Task: estimate the HSE06 hybrid DFT result for NiPtO4 (P2/m, #10) (remark: doubtful: it includes the strain energy of another functional's geometry).
Answer: enthalpy of mixing ΔH_mix from the P-3m1 end members NiO2 and PtO2 31.86 meV atom⁻¹